formula  space group  system  method  remark  result
Ag3 Cd1  P63/mmc, no. 194  -  r²SCAN  -  density of states within about 0.2 eV of the Fermi energy 0.246 states/eV per atom
Cu7 Pt2  P-31m, no. 162  -  r²SCAN  -  density of states within about 0.2 eV of the Fermi energy 0.393 states/eV per atom; arithmetic mean of the Voigt and Reuss shear moduli 60.26 GPa; modulus of elasticity (Hill average) 163.1 GPa; elastic modulus C11 285.3 GPa; elastic modulus C12 149.6 GPa; elastic modulus C13 125.8 GPa
Co1 Sn8  P-62m, no. 189  -  r²SCAN  doubtful  density of states within about 0.2 eV of the Fermi energy 0.500 states/eV per atom
Hf1 S3 Sn1 Te1  P3m1, no. 156  -  vdW-DF3-opt2  -  density of states within about 0.2 eV of the Fermi energy 0.356 states/eV per atom
Cr4 Mo3  C2/m, no. 12  ε_biax = +2.25% in the (001) plane  GGA-PBEsol  -  density of states within about 0.2 eV of the Fermi energy 0.788 states/eV per atom; E_strain 17.89 meV per atom; average in-plane normal stress (+ tensile, − compressive) 9.794 GPa
Ga2 Hf6 Ni1  P-62m, no. 189  -  GGA-PBEsol  -  density of states within about 0.2 eV of the Fermi energy 1.027 states/eV per atom
tetragonal Mo2B  I4/mcm  +3% biaxial strain in the (100) plane, other dimensions held  GGA-PBEsol  -  density of states within about 0.2 eV of the Fermi energy 0.718 states/eV per atom; E_strain 44.42 meV per atom; average in-plane normal stress (+ tensile, − compressive) 18.61 GPa
Dy1 Ni2 Pb1  Fm-3m, no. 225  -  GGA-PBEsol  -  density of states within about 0.2 eV of the Fermi energy 2.504 states/eV per atom; avg. Fermi velocity vF 1.142 10⁵ m/s; electron spin polarization in an energy window around EF -72.39 %; largest local magnetic moment (spin contribution) 4.782 Bohr magnetons
Cu2 Ni2 Sn3  Amm2, no. 38  -  r²SCAN  -  density of states within about 0.2 eV of the Fermi energy 0.438 states/eV per atom; arithmetic mean of the Voigt and Reuss shear moduli 33.62 GPa; modulus of elasticity (Hill average) 90.14 GPa; Poisson's ratio (Hill) 0.341; polycrystalline longitudinal sound velocity 4.060 km/s; S-wave velocity of the polycrystalline material 1.995 km/s
Ba4 Mg3 Zn1  P4/mmm, no. 123  ε_biax = +2.4% in the (001) plane  HSE06  -  density of states within about 0.2 eV of the Fermi energy 0.793 states/eV per atom; E_strain 4.478 meV per atom; average in-plane normal stress (+ tensile, − compressive) 0.765 GPa
Al3 Co1 Ni2  P3m1, no. 156  -  WC  -  density of states within about 0.2 eV of the Fermi energy 0.723 states/eV per atom; electron spin polarization in an energy window around EF -39.14 %; largest local magnetic moment (spin contribution) 1.309 Bohr magnetons
Co1 Ni1 Ta1  Cmcm, no. 63  -  SCAN+rVV10  -  density of states within about 0.2 eV of the Fermi energy 0.691 states/eV per atom
Ag2 Pd5 Sb1  I4/mmm, no. 139  -  vdW-DF-cx  -  density of states within about 0.2 eV of the Fermi energy 0.449 states/eV per atom
Mo1 Re1 Se6 Ti1  Cm, no. 8  ε_biax = -1.2% in the (010) plane  SCAN  -  density of states within about 0.2 eV of the Fermi energy 0.225 states/eV per atom
Ge1 Pb5 Sn2  Amm2, no. 38  -  rev-vdW-DF2  -  density of states within about 0.2 eV of the Fermi energy 0.238 states/eV per atom
Fe2CoAlC  P4/mmm  at 6 GPa  r²SCAN  -  density of states within about 0.2 eV of the Fermi energy 0.550 states/eV per atom; electron spin polarization in an energy window around EF -40.49 %; largest local magnetic moment (spin contribution) 2.043 Bohr magnetons